Compound	Space group	Method	Average electron effective mass [m0]
Ag₂Ba₂SeTe₂	C2/m	vdW-DF-cx	0.17